PBEsol on HSE06 geometries predicts that a vacancy–La defect pair (V_O–La_Hf) in ordered Hf0.5Zr0.5O2 [Pc] (polar orthorhombic phase, Hf and Zr in alternate (001) planes, charge +2, spin 1/2, on the O site with 2 Hf and 1 Zr at a mean 2.11 Å, about C1 symmetry, nucleus: Zr with 7 O at 2.03 to 2.28 Å, 2.28 Å from the atom with the most spin) (remark: the defect's images may have set the spin's place; the isotropic part is numerically unsure by about 3 MHz; the isotropic part lacks core polarization) has a ⁹¹Zr isotropic hyperfine coupling constant of 3.97 MHz. PBEsol on HSE06 geometries gives a H–Al defect pair (H_i–Al_Zr) in monoclinic zirconium oxide [P21/c] (charge -1, spin 1/2, about C1 symmetry, nucleus: Zr with 7 O at 2.07 to 2.32 Å, 3.32 Å from the atom with the most spin) (remark: hardly checked against measurements for such a metal; this charge is never the stable one; much of the isotropic part may be the PAW potential's error; the isotropic part is numerically unsure by about 3 MHz; the orbital term is left out, and may be large; the isotropic part lacks core polarization) a ⁹¹Zr isotropic hyperfine coupling constant of 12.9 MHz.